Computed values

hybrid DFT (HSE06) gives Cd<sub>3</sub>PbSe<sub>2</sub>S<sub>2</sub> (space group C2, #5) a calculated band gap of 2.17 eV.
hybrid DFT (HSE06) predicts that InPdPtSc (space group F-43m, #216) (biaxially strained by -3.6% in the (111) plane, cell otherwise fixed) has a lowest optical-branch frequency at the BZ center (negative for an imaginary mode) of 92.56 cm^-1.